DFT results

[HSE06] thulium molybdenum oxide (TmMoO4) in C2/c: K_HSE06 = 171 GPa, elastic shear modulus μ at the HSE06 level = 80 GPa, elastic modulus E at the HSE06 level = 208 GPa
[r2SCAN] CaYAl4 in F-43m: shear modulus = 55 GPa, elastic modulus = 132 GPa
[r2SCAN] strontium lutetium copper sulfide (SrLuCuS3) in Cmcm: shear modulus = 24 GPa, elastic modulus = 65 GPa
[r2SCAN] ordered MgSe0.875S0.125 in F-43m: V/N = 25.8 Å³/atom
[r2SCAN] chalcopyrite BeGeP2: V/N = 17.5 Å³/atom
[derived from HSE06, and from the study of doping limits (r2SCAN, against HSE06's band edges)] AgAlTeS in Cc: energy difference between the n-type and p-type doping limits = 1.26 eV
[r2SCAN] ScCo3Zn9 intermetallic in C2/m, (021)-oriented surface: surface energy σ = 1.40 J/m^2
[r2SCAN] Ca(OH)2-II: E_f = -2.00 eV/atom [measured: Ca(OH)2 (portlandite, P-3m1): formation enthalpy = -2.044 eV/atom (298 K)]